Crystal, Space group, Functional, Voigt–Reuss–Hill shear modulus [GPa], Hill Young's modulus E_H [GPa], Elastic stiffness c11 [GPa], Elastic stiffness c12 [GPa], Elastic stiffness c13 [GPa], Elastic stiffness c33 [GPa]
Hf4CoNi3Ge4 (hafnium cobalt nickel germanide), No. 121, PET-OMat-S (machine-learned potential), 77.84, 198.8, 273.7, 29.57, 123.4, 257.3
GdCuOSe, P4/nmm, PBEsol, 41.37, 107.7, 185.3, 55.07, 61.37, 109.8